Computed values

monoclinic zirconia (P21/c), point defect S_{O}, charge 0, at a 3-fold site of O, C1 symmetry, atom: the defect's S, with 4 Zr and 7 O as neighbours by HSE06 at r²SCAN's lattice → single-atom (Einstein) wavenumber (stiffest axis, with all other atoms held) 489 cm-1
wurtzite aluminum nitride, (Si_{Al}–V_{N}) defect complex, charge +1, Cs symmetry, atom: the defect's Si, with 3 N as neighbours by HSE06 at r²SCAN's lattice → single-atom (Einstein) wavenumber (stiffest axis, with all other atoms held) 476 cm-1
C (carbon) (Fd-3m), point defect N_{C}, charge -1, C3v symmetry, atom: the defect's N, with 3 C as neighbours by RPBE at r²SCAN's lattice → single-atom (Einstein) wavenumber (stiffest axis, with all other atoms held) 1008 cm-1
polar orthorhombic hafnium oxide (Pca21), (C_{O}–F_{O}) defect complex, charge +1, at a 3-fold site of O, C1 symmetry, atom: the defect's F, with 3 Hf and 2 O as neighbours by r2SCAN (remark: the structure may be metastable in r2SCAN) → single-atom (Einstein) wavenumber (stiffest axis, with all other atoms held) 447 cm-1, single-atom (Einstein) wavenumber (middle axis, with all other atoms held) 306 cm-1, single-atom (Einstein) wavenumber (softest axis, with all other atoms held) 240 cm-1
3C-silicon carbide, (C_{Si}–N_{C}) defect complex, 3C polytype, charge 0, C3v symmetry, atom: the defect's N, with 3 Si as neighbours by r2SCAN → single-atom (Einstein) wavenumber (stiffest axis, with all other atoms held) 742 cm-1, single-atom (Einstein) wavenumber (middle axis, with all other atoms held) 741 cm-1, single-atom (Einstein) wavenumber (softest axis, with all other atoms held) 480 cm-1
α-alumina, (O_{i}–O_{i}) defect complex, charge +2, C1 symmetry, atom: the defect's O with the longer distance to its nearest O, with 1 O and 2 Al as neighbours by r2SCAN → single-atom (Einstein) wavenumber (stiffest axis, with all other atoms held) 832 cm-1, single-atom (Einstein) wavenumber (middle axis, with all other atoms held) 699 cm-1, single-atom (Einstein) wavenumber (softest axis, with all other atoms held) 375 cm-1
hafnon (hafnium silicate), (N_{O}–Si_{Hf}) defect complex, charge 0, Cs symmetry, atom: the defect's N, with 2 Si and 1 Hf as neighbours by r2SCAN (remark: may depend on the cell's size and k-points) → single-atom (Einstein) wavenumber (stiffest axis, with all other atoms held) 776 cm-1, single-atom (Einstein) wavenumber (middle axis, with all other atoms held) 421 cm-1, single-atom (Einstein) wavenumber (softest axis, with all other atoms held) 413 cm-1
wurtzite gallium nitride (P63mc), (Be_{Ga}–Be_{Ga}) defect complex, charge -1, Cs symmetry, atom: the defect's Be with the longer distance to its nearest N, with 4 N as neighbours by r2SCAN → single-atom (Einstein) wavenumber (stiffest axis, with all other atoms held) 584 cm-1, single-atom (Einstein) wavenumber (middle axis, with all other atoms held) 556 cm-1, single-atom (Einstein) wavenumber (softest axis, with all other atoms held) 495 cm-1
hexagonal lanthanum oxide (P-3m1), point defect Al_{La}, charge +1, C1 but nearly Cs symmetry, atom: the defect's Al, with 4 O as neighbours by r2SCAN → single-atom (Einstein) wavenumber (stiffest axis, with all other atoms held) 502 cm-1, single-atom (Einstein) wavenumber (middle axis, with all other atoms held) 489 cm-1, single-atom (Einstein) wavenumber (softest axis, with all other atoms held) 451 cm-1
cubic indium oxide, (N_{O}–Zr_{In}) defect complex, charge 0, C1 symmetry, atom: the defect's N, with 1 Zr and 3 In as neighbours by r2SCAN → single-atom (Einstein) wavenumber (stiffest axis, with all other atoms held) 654 cm-1, single-atom (Einstein) wavenumber (middle axis, with all other atoms held) 519 cm-1, single-atom (Einstein) wavenumber (softest axis, with all other atoms held) 465 cm-1
cubic boron nitride, (Si_{B}–V_{B}) defect complex, charge 0, Cs symmetry, atom: the defect's Si, with 4 N as neighbours by PBEsol at r²SCAN's lattice → single-atom (Einstein) wavenumber (stiffest axis, with all other atoms held) 705 cm-1
beta-silicon nitride, (P_{Si}–O_{i}) defect complex, charge 0, Cs symmetry, atom: the defect's P, with 1 O and 3 N as neighbours by r2SCAN → single-atom (Einstein) wavenumber (stiffest axis, with all other atoms held) 762 cm-1, single-atom (Einstein) wavenumber (middle axis, with all other atoms held) 641 cm-1, single-atom (Einstein) wavenumber (softest axis, with all other atoms held) 595 cm-1
zinc-blende indium phosphide (F-43m), (C_{P}–P_{In}) defect complex, charge -1, C3v symmetry, atom: the defect's C, with 1 P and 3 In as neighbours by r2SCAN → single-atom (Einstein) wavenumber (stiffest axis, with all other atoms held) 684 cm-1, single-atom (Einstein) wavenumber (middle axis, with all other atoms held) 392 cm-1, single-atom (Einstein) wavenumber (softest axis, with all other atoms held) 392 cm-1
cubic gallium arsenide, (B_{Ga}–V_{As}) defect complex, charge +3, C3v symmetry, atom: the defect's B, with 3 As as neighbours by r2SCAN → single-atom (Einstein) wavenumber (stiffest axis, with all other atoms held) 593 cm-1, single-atom (Einstein) wavenumber (middle axis, with all other atoms held) 593 cm-1, single-atom (Einstein) wavenumber (softest axis, with all other atoms held) 367 cm-1
β-Ga2O3 (C2/m), Na on Ga's site, charge -2, at a 6-fold site of Ga, Cs symmetry, atom: the defect's Na, with 6 O as neighbours by r2SCAN → single-atom (Einstein) wavenumber (stiffest axis, with all other atoms held) 352 cm-1, single-atom (Einstein) wavenumber (middle axis, with all other atoms held) 331 cm-1, single-atom (Einstein) wavenumber (softest axis, with all other atoms held) 263 cm-1, single-atom (Einstein) wavenumber (stiffest axis, with all other atoms held, 80-site cell, one k-point) 356 cm-1
HfZrO4 (HZO) (Pc), (Mg_{Hf}–Si_{Hf}) defect complex, polar orthorhombic phase, Hf and Zr in alternate (001) planes, charge -2, C1 symmetry, atom: the defect's Si, with 4 O, 1 Zr and 1 Mg as neighbours by r2SCAN → single-atom (Einstein) wavenumber (stiffest axis, with all other atoms held) 728 cm-1, single-atom (Einstein) wavenumber (middle axis, with all other atoms held) 631 cm-1, single-atom (Einstein) wavenumber (softest axis, with all other atoms held) 535 cm-1